First-principles data

NaAuIn$_2$ (Cmcm, no. 63) was studied in r²SCAN, where its abs(C$_Q$) for Au equals 206 MHz and its position of the highest-frequency peak in the gold NQR spectrum equals 103 MHz.

Ca$_2$IrC (P4/mmm, no. 123) was studied in r²SCAN, where its abs(C$_Q$) for Ir equals 1751 MHz and its position of the highest-frequency peak in the iridium NQR spectrum equals 876 MHz.